Crystal, Symmetry, Theory, Result
HfTiN₂Br₂, P2/m, r2SCAN+D3(BJ), mean Ti–neighbor distance (4 nearest neighbors) 2.016 Å; mean Hf–neighbor distance (4 nearest neighbors) 2.130 Å
ZrTi₂Pt₃GeSi₂, Cm, HSE, mean Ti–neighbor distance (4 nearest neighbors) 2.549 Å; mean Zr–neighbor distance (4 nearest neighbors) 2.642 Å